Calculated properties

PBE0-D3(BJ)//ωB97X-D3(BJ) run on gas-phase dissociative electron attachment e⁻ + ZrF4(NCMe) → ZrF4⁻ + MeCN, NCMe: acetonitrile (remark: not checked against measurements) finished: thermochemical threshold at 0 K = 0.17 eV
r2SCAN run on germanium-I, nearest-neighbor V_Ge–F_i pair, at the experimental lattice parameters, charge state +1 (remark: such values missed their lab check; one k-point can split like atoms by about 0.3 eV) finished: initial-state Ge 2p core-level shift ΔEB with respect to the perfect crystal for the atom at 2.3 Å from the defect centre = 0.57 eV, initial-state Ge 2p core-level shift ΔEB with respect to the perfect crystal for the atom at 2.5 Å from the defect centre = 0.75 eV, Ge 2p ΔBE (initial state, defective minus perfect crystal, 2-atom average at 2.6 Å from the defect center) = 0.31 eV, Ge 2p ΔBE (initial state, defective minus perfect crystal, 2-atom average at 3.7 Å from the defect center) = 0.04 eV, initial-state Ge 2p BE shift vs. pristine bulk (one atom at 3.8 Å from the defect center, lower-valued of 2 distinct environments there) = 0.17 eV, Ge 2p BE(defective) − BE(pristine), initial state only, 3-atom mean for the higher-valued of 2 kinds of site at 3.8 Å from the defect centre = 0.25 eV
r2SCAN run on amorphous InZnO_x (In/Zn = 1/3), O atom (bonded to 4 Zn; 3.85 Å from the defect) at an O vacancy (charge +2; the missing O was bonded to 2 In and 2 Zn; nearest metals In at 2.1 Å, Zn at 2.6 Å, Zn at 2.6 Å, In at 2.7 Å and Zn at 3.2 Å) (remark: not checked against measurements; a learned potential made the glass; includes a lasting rearrangement of the glass; without the cell's charged background, about 0.2 eV higher per unit of positive charge; with the core hole its sign may differ) finished: O 1s XPS binding energy shift (initial-state approximation) referenced to the mean of all O sites in the defect-free film = -0.30 eV, ΔEB(O 1s, initial state) with respect to the same site in the defect-free cell = -0.14 eV
RPBE ΔSCF on r²SCAN+rVV10 geometries run on bare (010) surface of NiSi (space group Pnma, b < a and b < c), surface Ni atom (bonded to 3 Si, and to N of the adsorbate; 0.2 Å above the adsorbate-free surface's top heavy atom) beside reacted NF3 (split into N (on Ni and Si) and 3 × F (on Si)), surface coverage 0.89 nm⁻² (remark: its lab check passed, but had no case like this; the thin slab distorts; the surface is metastable, as it has a lower form; other products may be lower) finished: Ni 2p3/2 binding energy shift relative to the substrate peak = -1.10 eV
r²SCAN ΔSCF on r²SCAN+rVV10 geometries run on Mo(110), with half a layer of O in threefold hollows (2×1), N atom (bonded to 2 C and Zr; one of 2 alike) of intact adsorbed Zr(NMe2)4, coverage 0.89 per nm² (remark: not checked against measurements; partly dissociated, with a bond stretched by over 18%) finished: initial-state part of the N 1s shift (relative to N bonded to 2 C and Zr in gaseous Zr(NMe2)4, after adding the adsorbate-free surface's work function) = 1.67 eV
rev-vdW-DF2//r²SCAN+rVV10 run on methylated amorphous SiO2 (a model of SiOCH), with 2.8 Si-CH3 and 1.4 OH per nm², inhibitor layer of 1,3-diisopropylimidazol-2-ylidene (bound by IiPr + H* → C9H17N2*), 1.45 nm² cell (remark: r2SCAN+rVV10 missed its lab check on layers' densities and losses; one more molecule would fit; one patch of a glass that a learned potential made; the slab may have a lower form) finished: saturation coverage, until sites run out or further molecules gain over 0.5 eV less than the first = 0.7 molecules per nm²
PBE0-D3(BJ)//ωB97X-D3(BJ) run on gas-phase dissociative ionization e⁻ + InMe(Me-amd) → InMe⁺ + Me-amd + 2 e⁻, Me-amd: N,N'-dimethylacetamidinato (remark: not checked against measurements) finished: thermochemical threshold at 0 K = 9.20 eV
rev-vdW-DF2 run on NHNH* dissociation to NHN* + H* at the (211) surface of iridium (remark: this method missed its lab check) finished: activation energy from the adsorbed reactant = 1.18 eV, transition-state energy relative to the gas-phase reactant = -1.86 eV